compound & symmetry & system & theory & result \\
\hline
Pt6TaGe & P4/mmm & - & DFT (r2SCAN) & DOS within ~0.2 eV of EF 0.559 states/eV per atom; modulus of rigidity (Hill average) 66.10 GPa; E_VRH 181.6 GPa; elastic stiffness c11 338.1 GPa; elastic stiffness c12 200.4 GPa; elastic stiffness c13 190.5 GPa \\
CuAg4Ir3 & P2/m & - & DFT (PBEsol) & DOS within ~0.2 eV of EF 1.038 states/eV per atom \\
GaPt2Sc & Cmcm & - & DFT (r2SCAN) & DOS within ~0.2 eV of EF 0.429 states/eV per atom \\
PbFe2Si & P4/mmm & - & DFT (r2SCAN) & DOS within ~0.2 eV of EF 0.674 states/eV per atom; average vF 3.885 10⁵ m/s; spin polarization ratio near the Fermi energy -49.90 %; largest single-site spin moment (m_max) 2.255 μ_B \\
zirconium(IV) telluride & R-3m & - & DFT (r2SCAN) & DOS within ~0.2 eV of EF 0.211 states/eV per atom; average vF 4.288 10⁵ m/s \\
Pt3S4 & C2/m & - & DFT (LDA) & DOS within ~0.2 eV of EF 0.421 states/eV per atom \\
NiCoCaGe2 & P42/mmc & - & v2-sregTM & DOS within ~0.2 eV of EF 0.466 states/eV per atom; spin polarization ratio near the Fermi energy 23.57 %; largest single-site spin moment (m_max) 0.865 μ_B \\
NiPtRhOs & Pmmm & (010) biaxial strain, ε∥ = +3.6%, ε⊥ = 0 & DFT (PBEsol) & DOS within ~0.2 eV of EF 1.651 states/eV per atom; average vF 2.730 10⁵ m/s; strain energy per atom 66.27 meV per atom; mean biaxial stress (tension positive) 20.16 GPa \\
Pt2Co5 & C2/m & - & BEEF-vdW & DOS within ~0.2 eV of EF 1.004 states/eV per atom; spin polarization ratio near the Fermi energy -73.21 %; largest single-site spin moment (m_max) 1.757 μ_B \\
RuCu4Al2 & I4mm & - & BEEF-vdW & DOS within ~0.2 eV of EF 0.794 states/eV per atom \\
CoPtSi & P63/mmc & - & DFT (PBEsol) & DOS within ~0.2 eV of EF 0.582 states/eV per atom \\
Ga2Zr4S & C2/m & - & DFT (LDA) & DOS within ~0.2 eV of EF 0.771 states/eV per atom \\
Ni2La3N3P2 & I4/mmm & - & MS-PBEl & DOS within ~0.2 eV of EF 0.309 states/eV per atom \\
Sr2Cu3O5 & Immm & +1.5% shear strain between [010] and [001] & DFT (r2SCAN) & DOS within ~0.2 eV of EF 0.386 states/eV per atom; strain energy per atom 0.683 meV per atom; shear stress 1.185 GPa \\
Sn4NiPd & P4/mmm & +2.25% uniaxial strain parallel to [001] & BLYP & DOS within ~0.2 eV of EF 0.500 states/eV per atom; strain energy per atom 2.808 meV per atom; applied uniaxial stress (σ > 0 for tension) 1.486 GPa \\
ScSi2 & Fm-3m & - & sX-LDA & DOS within ~0.2 eV of EF 0.428 states/eV per atom; average vF 8.478 10⁵ m/s \\